Computed values

According to r2SCAN, SrScMg2 in P4/mmm has an ε_1 at 633 nm of -2.9 and an imaginary part of the relative permittivity at 633 nm of 11.